cyclo[CH(O)CH2CH2CHCHCH] adsorbed on Ru(10-11)
functional: optB88-vdW//rev-vdW-DF2
remark: the same calculation in rev-vdW-DF2 missed its lab check
formation energy E_f with respect to gaseous H2O, CH4 and H2: 4.11 eV

anatase-phase TiO2 in which 1 In and 1 Ta replace Ti atoms in a cell of 8 formula units, lowest-energy configuration found, zero stress, space group P2
functional: PBEsol
remark: not checked against measurements; its symmetry isn't settled
softest optical mode frequency at Γ (24 atoms per cell, LO-TO splitting not included): 27 cm⁻¹
Gamma-point frequency of the top optical branch (24-atom cell, nonanalytic term omitted): 861 cm⁻¹

1L H-WSTe (S-W-Te, S side down) on 1L MoSe2 in the AbA CaC configuration, anion positions in capital letters, lowest plane first, strained to remove the lattice mismatch
functional: rev-vdW-DF2
remark: not checked against measurements
electrostatic potential jump from the vacuum below to the vacuum above: 1444.1 mV
interlayer shear mode frequency in the rigid-layer approximation: 15.9 cm⁻¹
LB mode frequency (rigid-layer approximation): 28.4 cm⁻¹

Cl-for-O substitution in amorphous Ga-Zn oxide with 1 Ga to every 1 Zn, for E_F at the conduction band minimum and ½Cl2 and ½O2 reservoirs, at the oxygen site formerly bound to gallium at 1.83 and 1.88 Å and zinc at 1.99 Å
functional: DD-PBE0
remark: a learned potential made the glass; not checked against measurements; one site in one model; includes a lasting rearrangement of the glass
energy required to form the defect in charge state +1: 3.19 eV

PtSi (#62), suspended 0.86 nm diameter [010]-oriented nanowire, 14 atoms per unit cell, composition Pt7Si7
functional: r²SCAN
remark: not checked against measurements; partly reconstructed from the ideal cut
energy per atom relative to the bulk crystal at 0 K: 0.732 eV atom⁻¹
effective surface energy γ_eff at 0 K (excess energy per nominal area): 1.67 J/m2

aqueous [MgCl(OH)(H2O)4], octahedral, singlet
functional: B3LYP-D4/C-PCM with no outer waters
largest harmonic vibrational wave number ν̃: 3840 cm⁻¹

amorphous InGaZnO4 quenched at 3 K/ps, In atom (bonded to 6 O at 2.12 to 2.27 Å), sample 3, generated by quenching, no defect introduced
functional: r²SCAN
remark: such values missed their lab check, which had only other elements; a learned potential made the glass
¹¹⁵In NQCC (C_Q): 120 MHz
asymmetry parameter η of the electric field gradient tensor: 0.84

BaPb (Cmcm), r2SCAN structure, axes c < a < b
functional: HSE06
Fermi velocity averaged over the Fermi surface: 6.43 ×10⁵ m/s

gas-phase dissociative ionization e⁻ + Ni(EtCp)H → Ni(EtCp) + H⁺ + 2 e⁻
functional: PBE0-D3(BJ)//ωB97X-D3(BJ)
remark: not checked against measurements
thermochemical threshold E_th(0 K): 16.52 eV

clean W(110) surface, etch step HBr(g) → Br (on 3 W) + H (on 3 W) (HBr breaking its H-Br bond), 1.13 nm² surface cell
functional: r2SCAN+rVV10
remark: not checked against measurements; no saddle was found; the barrier from the intact adsorbed state is unknown
activation energy referenced to the starting configuration of the path: 0.00 eV

fluorinated β-Ga2O3(010), θ(F) = 11.6 nm⁻², reaction Ga(OH)* + F* + H2O(g) → Ga(OH)2* + HF(g) at a top Ga atom (originally bonded to 3 F and 2 O), 1.37 nm² surface cell
functional: r2SCAN+rVV10
remark: not checked against measurements; the surface is metastable, as it has a lower form
reaction energy for uptake of the ligand: -0.04 eV

wurtzite-type ZnO with magnesium substituted on 41.7% of the cation sites, zero pressure, one Zn28Mg20O48 SQS, single-domain state
functional: r²SCAN
remark: not checked against measurements
piezoelectric tensor component e33: 1.43 C m⁻²
piezoelectric tensor component e31: -0.63 C m⁻²
piezoelectric tensor component e15: -0.45 C m⁻²
piezoelectric modulus e31,f of a laterally clamped film: -1.42 C m⁻²

the second intermediate in the aqueous cleavage of the Si-H bond of SiHF2-H by OH⁻, 3 further explicit waters, etchant at 1 mol/L, associative path; at this point: with the bond broken and a new group on the center
functional: B3LYP-D4/C-PCM
Si–H(leaving group) distance: 3.776 Å
new Si–O bond length: 1.596 Å
bond angle between the newly attached and departing groups: 75 deg

clean TiN(100), reaction [C2H3O2]* + Mo(NMe2)4 → NMe2* + [C2H3O2]Mo(NMe2)3* (Mo(NMe2)4 = tetrakis(dimethylamido)molybdenum) at a full inhibitor layer of acetic acid (bound by AcOH → C2H3O2* + ½ H2; 5.6 per nm²), 1.78 nm² supercell
functional: optB88-vdW//r2SCAN+rVV10
remark: not checked against measurements; from a constrained structure, not a true saddle; its electronic state is in doubt
saddle-point energy relative to the isolated reactants: 2.96 eV
activation barrier from the adsorbed state: 3.69 eV

monoclinic O2Zr (#14), ruthenium-on-zirconium substitution
functional: HSE06
nearest-neighbour Ru–O distance, charge state 0: 1.93 Å
displacement of Ru from the lattice site in charge state 0: 0.23 Å
nearest-neighbour Ru–O distance, charge state -1: 1.99 Å
displacement of Ru from the lattice site in charge state -1: 0.24 Å
nearest-neighbour Ru–O distance, charge state -2: 2.04 Å
displacement of Ru from the lattice site in charge state -2: 0.35 Å

cleavage of the Ga–Sb bond by aqueous OH⁻ in the Ga(OH)2(H2O)-SbH2 cluster model of GaSb, with 3 extra water molecules treated explicitly, 1 mol L⁻¹ etchant, via hydrolysis
functional: ωB97M-V/C-PCM//B3LYP-D4
remark: this method missed its lab check; the change with temperature is unreliable; the metal has fewer neighbors than in many solids, so may react far more easily than its film; the metal may hold too few waters; ωB97M-V's barriers on metals are below measured ones
per-bond log10 TST rate (rate in s⁻¹) for 1 M etchant at T = 80 °C: 1.8

Re (#194), aluminum diffusion via vacancies, substituting for Re, as a complex with a vacant Re site
functional: r²SCAN
Bader charge on Al in the most stable configuration: 1.94 e
magnetic moment of Al in the lowest-energy state: 0.0 μB
ΔV_rel (ground state): -4.7 Å3
shortest Al–Re interatomic distance in the most stable configuration: 2.71 Å

polar Pca2_1 Hf0.5Zr0.5O2(111) slab between the (0001) faces of two ruthenium electrodes shorted together, 6 cation planes thick, ordered alloy, hcp Ru strained to fit the film, abrupt single-domain model, polarization counted from cubic fluorite, with 1/2 O removed and 1/2 F added for each outermost cation at its top interface
functional: RPBE on r2SCAN+rVV10 geometries
remark: not checked against measurements
shift in the average of the top and bottom electron barriers on switching the polarization from down to up: 0.02 eV
energy per unit area for upward polarization relative to downward: -0.06 J/m2

bare α-Al2O3(0001), surface Al atom (bonded to 3 O, and to C of the adsorbate; 0.6 Å above the adsorbate-free surface's top heavy atom) beside reacted ZnMe2 (split into CH3Zn (on O) and CH3 (on Al)), coverage 0.73 per nm²
functional: r2SCAN ΔSCF on r2SCAN+rVV10 geometries
remark: its lab check passed, but had no case like this; other products may be lower
aluminum 2p3/2 core-electron binding energy shift (ΔCEBE) from the same level in the substrate: -1.39 eV
Al 2p3/2 BE shift from the substrate line (initial-state part only): -1.67 eV
core-hole screening contribution to the Al 2p3/2 BE shift relative to the substrate signal: 0.28 eV

beta-N4Si3 (#176), germanium-on-nitrogen substitution, N site with 3 Si ligands, mean bond length 1.73 Å, net spin moment 0 μB when the charge is +3 and 1 μB when it is +2, metastable geometry at charge +3
functional: HSE06
remark: a lower electronic state was found; one charge is never the lowest (negative U); such values missed their lab check
Franck–Condon shift d_FC in charge state +3, from the geometry of charge state +2: 1.30 eV
Franck–Condon shift d_FC in charge state +2, from the geometry of charge state +3: 1.76 eV

a-Si:H (10% H, H12Si108 cell), one NH3 molecule, passing through the 12-membered silicon ring at one cell's bottleneck, centered 2.25 Å from the nearest atom of the glass before gas insertion, closest approach H to H 1.79 Å
functional: r2SCAN+rVV10
remark: not checked against measurements; a learned potential made the glass; bonds of the glass change; for the intact gas, which may also react with the glass; another electronic state may be lower; a lower path may be missing
E_TS − E_gas for permeation (TS: highest point of the easiest path through the glass, gas: free-gas reference state): 2.62 eV
ZPE correction to the permeation barrier: 0.08 eV

gas-phase reaction AlH(CH3)Cl → AlHCl + CH3
functional: a collision-limit estimate on ωB97M(2)//PBE0-D3(BJ) with Lindemann falloff
remark: not checked against measurements
log10 of the upper limit to the rate constant in s⁻¹ at 300 °C in 100 Pa of N2: -15.0

Cu (fcc) GB Σ9 (111)/(-1-15) (asymmetric tilt about [1-10])
functional: r2SCAN + Landauer transport
remark: this method missed its lab check; a lower structure may exist
ASR (area-specific resistance): 0.143 fΩ m²
electron reflection coefficient R (mean), (111) side incidence: 13.3 %
electron reflection coefficient R (mean), (-1-15) side incidence: 14.4 %
Landauer conductance divided by cross-sectional area: 0.9677 ×10¹⁵ S/m²

an O vacancy with added N near the interface of amorphous Al2O3 on amorphous InGaZn4O7, 6.4 Å into the amorphous InGaZn4O7 from interface 1
functional: HSE06
remark: one site in one model
net spin magnetic moment in charge state +1: 0.00 μB
distance from the N atom to its nearest bonded neighbor, O, in the +1 charge state: 1.454 Å
IAO charge of the N atom, charge state +1: -0.56 e